First-principles data

When Al2Pd [Fm-3m, cubic] (single-crystalline, (001) top surface, I ∥ [110], specularity parameter p = 0 at all surfaces) is calculated with r2SCAN + a Boltzmann size-effect model (remark: not checked against measurements; its bulk resistivity comes from a calculation that missed its lab check), the thin-film resistivity at 295 K and 5 nm thickness is 14.4 uOhm cm, the thin-film resistivity at 295 K and 10 nm thickness is 10.6 uOhm cm and the thin-film resistivity at 295 K and 20 nm thickness is 8.44 uOhm cm.
We ran r2SCAN + a Boltzmann size-effect model on C49-Si2Ti (single-crystalline, (101) top surface, I ∥ [10-1], specularity parameter p = 0 at all surfaces) (remark: not checked against measurements; its bulk resistivity comes from a calculation that missed its lab check) and found that its thin-film resistivity at 295 K and 5 nm thickness is 35.0 uOhm cm, its thin-film resistivity at 295 K and 10 nm thickness is 24.5 uOhm cm and its thin-film resistivity at 295 K and 20 nm thickness is 18.8 uOhm cm.
We ran r2SCAN + a Boltzmann size-effect model on Ga2LiPt [Fm-3m, cubic] ((110) single crystal, in-plane transport perpendicular to [1-10], fully diffuse surface scattering (p = 0)) (remark: not checked against measurements; its bulk resistivity comes from a calculation that missed its lab check) and found that its thin-film resistivity at 295 K and 5 nm thickness is 19.7 uOhm cm, its thin-film resistivity at 295 K and 10 nm thickness is 15.5 uOhm cm and its thin-film resistivity at 295 K and 20 nm thickness is 13.1 uOhm cm.
We ran r2SCAN + a Boltzmann size-effect model on NbS [P-6m2, hexagonal] ((0001) single crystal, in-plane transport perpendicular to [11-20], fully diffuse surface scattering (p = 0)) (remark: not checked against measurements; its bulk resistivity comes from a calculation that missed its lab check) and found that its thin-film resistivity at 295 K and 5 nm thickness is 34.5 uOhm cm, its thin-film resistivity at 295 K and 10 nm thickness is 28.7 uOhm cm and its thin-film resistivity at 295 K and 20 nm thickness is 25.8 uOhm cm.
We ran r2SCAN + a Boltzmann size-effect model on Al2CaZn2 [I4/mmm, tetragonal] (single-crystalline, (100) top surface, I ∥ [010], specularity parameter p = 0 at all surfaces) (remark: not checked against measurements; its bulk resistivity comes from a calculation that missed its lab check) and found that its thin-film resistivity at 295 K and 5 nm thickness is 18.6 uOhm cm, its thin-film resistivity at 295 K and 10 nm thickness is 13.8 uOhm cm and its thin-film resistivity at 295 K and 20 nm thickness is 10.9 uOhm cm.
We ran RPBE + a Boltzmann size-effect model on Rh2Si2Y [I4/mmm, tetragonal] (orientation-averaged, single crystal, diffuse surface scattering (p = 0)) (remark: not checked against measurements; its bulk resistivity comes from a calculation that missed its lab check) and found that its thin-film resistivity at 295 K and 5 nm thickness is 40.1 uOhm cm, its thin-film resistivity at 295 K and 10 nm thickness is 31.5 uOhm cm, its thin-film resistivity at 295 K and 20 nm thickness is 26.9 uOhm cm and its thin-film resistivity at 295 K and 50 nm thickness is 24.2 uOhm cm.
We ran r2SCAN + a Boltzmann size-effect model on InLuPd [P-62m, hexagonal] (single-crystalline, (10-11) top surface, I ∥ [-12-10], specularity parameter p = 0 at all surfaces) (remark: not checked against measurements; its bulk resistivity comes from a calculation that missed its lab check; the phonons aren't converged) and found that its thin-film resistivity at 295 K and 5 nm thickness is 74.6 uOhm cm, its thin-film resistivity at 295 K and 10 nm thickness is 65.1 uOhm cm and its thin-film resistivity at 295 K and 20 nm thickness is 60.4 uOhm cm.
When Al2IrLi [Fm-3m, cubic] (orientation-averaged, single crystal, diffuse surface scattering (p = 0)) is calculated with RPBE + a Boltzmann size-effect model (remark: not checked against measurements; its bulk resistivity comes from a calculation that missed its lab check), the thin-film resistivity at 295 K and 5 nm thickness is 18.9 uOhm cm, the thin-film resistivity at 295 K and 10 nm thickness is 14.7 uOhm cm, the thin-film resistivity at 295 K and 20 nm thickness is 12.5 uOhm cm and the thin-film resistivity at 295 K and 50 nm thickness is 11.2 uOhm cm.
When Ag2CaGe2 [I4/mmm, tetragonal] (single-crystalline, (001) top surface, I ∥ [100], specularity parameter p = 0 at all surfaces) is calculated with r2SCAN + a Boltzmann size-effect model (remark: not checked against measurements; its bulk resistivity comes from a calculation that missed its lab check), the thin-film resistivity at 295 K and 5 nm thickness is 29.8 uOhm cm, the thin-film resistivity at 295 K and 10 nm thickness is 22.8 uOhm cm and the thin-film resistivity at 295 K and 20 nm thickness is 18.5 uOhm cm.
We ran r2SCAN + a Boltzmann size-effect model on GeRh3Y2 [R-3m, rhombohedral] ((11-20) single crystal, in-plane transport perpendicular to [1-10-1], fully diffuse surface scattering (p = 0)) (remark: not checked against measurements; its bulk resistivity comes from a calculation that missed its lab check) and found that its thin-film resistivity at 295 K and 5 nm thickness is 41.6 uOhm cm, its thin-film resistivity at 295 K and 10 nm thickness is 36.1 uOhm cm and its thin-film resistivity at 295 K and 20 nm thickness is 33.2 uOhm cm.
We ran r2SCAN + a Boltzmann size-effect model on B4V3 [Immm, orthorhombic] ((001) single crystal, in-plane transport perpendicular to [100], fully diffuse surface scattering (p = 0)) (remark: not checked against measurements; its bulk resistivity comes from a calculation that missed its lab check) and found that its thin-film resistivity at 295 K and 5 nm thickness is 18.8 uOhm cm, its thin-film resistivity at 295 K and 10 nm thickness is 15.2 uOhm cm and its thin-film resistivity at 295 K and 20 nm thickness is 13.2 uOhm cm.
We ran r2SCAN + a Boltzmann size-effect model on PdCd [P4/mmm] ((111) top surface, current in that plane and perpendicular to [1-10], single crystal with fully diffuse surfaces) (remark: not checked against measurements; its bulk resistivity comes from a calculation that missed its lab check) and found that its thin-film resistivity at 295 K and 5 nm thickness is 10.8 uOhm cm, its thin-film resistivity at 295 K and 10 nm thickness is 7.14 uOhm cm and its thin-film resistivity at 295 K and 20 nm thickness is 5.06 uOhm cm.